Calculated properties

Task: estimate the r²SCAN+rVV10 result for a surface Ti atom (bonded to H and 7 Si, and to C of the adsorbate; level with the adsorbate-free surface's top heavy atom) beside intact adsorbed SiMe3(NHSiMe3) on bare (001) surface of C54-TiSi2 (coverage 0.64 per nm²) (remark: the thin slab distorts; the surface is metastable, as it has a lower form; a bond of the surface opens).
Answer: interatomic distance between bonded Ti and H atoms 2.20 Å, shortest Ti-Si bond distance 2.56 Å, longest Ti-Si bond distance 2.86 Å and substrate–adsorbate bond distance d(Ti–C) 2.59 Å